DFT-r2SCAN predicts that a (1 0 0)-oriented surface of orthorhombic CuBa2Si (Cmcm) has a work function of 2.59 eV.